According to r²SCAN, CsK3Mg2Sn2 (space group Pm) has an effective mass of holes in a direction inclined at 14° to [10−1] of 0.81 m0, a b-axis hole effective mass of 2.2 m0 and an effective mass of holes in a direction inclined at 17° to [101] of 5.4 m0.
According to r2SCAN+U, Li4CoFeO6 (space group P1, No. 1) has a magnetization M of 0.00 μ_B/atom.
At the r2SCAN+rVV10 level, Sn5AsSe4 (space group I4/m, No. 87) shows a σ_abs/V for a small spherical nanoparticle in water at λ = 400–700 nm of 8.6 μm²/μm³ and a σ_abs/V for a small spherical nanoparticle in water at λ = 700–1350 nm of 2.7 μm²/μm³.
According to r²SCAN, TiTa5Nb4 (space group C2/m) has an elastic stiffness constant C44 of 45.9 GPa, an elastic stiffness constant C55 of 49.1 GPa, an elastic stiffness constant C66 of 45.9 GPa, an elastic stiffness constant C15 of 1.7 GPa, an elastic stiffness constant C25 of -0.5 GPa and an elastic stiffness constant C35 of 0.6 GPa.
According to r²SCAN, Pm2UO6 (space group Immm) has a V/N of 13.3 Å3/atom.
According to r2SCAN+U, Ba2Ni(OH)6 (space group P2_1/c, No. 14) has a H 1s orbital occupancy per atom of 0.3 and a VBM-referenced center of mass of the occupied H 1s partial DOS of -5.56 eV.
According to r2SCAN+rVV10, lead dioxide (PbO2) (space group P2_1/m, No. 11) has a mdh* of 5.7 m0, an effective density of states in the valence band at 300 K of 3.4e+20 per cm³ and a separation of the two highest valence bands in the VBM spin channel of 0.20 eV.
At the r²SCAN level, D022 VNi3 shows a V 3d orbital occupancy per atom of 3.9, a DOS-weighted average of E − EF over occupied V 3d states of -2.68 eV, a Ni 3d orbital occupancy per atom of 8.8 and a DOS-weighted average of E − EF over occupied Ni 3d states of -2.31 eV.
At the r2SCAN+U level, Ag3CrF6 (space group R-3c, No. 167) shows an average Bader charge of Ag of 0.81 e, an average Bader charge of Cr of 2.03 e and an average Bader charge of F of -0.74 e.
At the r2SCAN+rVV10 level, C16H13ClFN3O2S (space group P-1, No. 2) shows a mh* along a of 1.7 m0.
According to r²SCAN, PbB2S4 (space group P2_1/c, No. 14) has a mean Bader atomic volume of lead of 25.2 Å³, a mean Bader atomic volume of boron of 3.6 Å³ and a mean Bader atomic volume of sulfur of 25.3 Å³.
According to r²SCAN, Ag3TaO4 (space group C2/c, No. 15) has an electron band mass of 1.40 m0.
According to r²SCAN, VRh4Zn2Sn (space group P4/mmm, No. 123) has a V 3d orbital occupancy per atom of 3.7, a DOS-weighted average of E − EF over occupied V 3d states of -2.24 eV, a Rh 4d orbital occupancy per atom of 8.6, a DOS-weighted average of E − EF over occupied Rh 4d states of -2.93 eV, a Zn 3d orbital occupancy per atom of 10 and a DOS-weighted average of E − EF over occupied Zn 3d states of -7.45 eV.
According to r²SCAN, Ca2Au3Ga (space group Cm, No. 8) has a Drude plasma frequency of 4.21 eV, a Fermi velocity vF (rms) of 5.33 ×10⁵ m/s, a product of electrical resistivity ρ and carrier mean free path λ of 16.6 ×10⁻¹⁶ Ω m², a lowest free-carrier plasma energy of 3.35 eV, a maximum plasma frequency of 5.04 eV and a resistivity–mean free path product along the best axis of 12.1 ×10⁻¹⁶ Ω m².
According to r2SCAN+rVV10, Sr3SnN (space group C2/m, No. 12) has an average Bader charge of Sr of 1.31 e, an average Bader charge of Sn of -1.98 e and an average Bader charge of N of -1.95 e.
At the r²SCAN level, NiCr2S4 (space group C2/m, No. 12) shows a ΔHf of -0.89 eV/atom.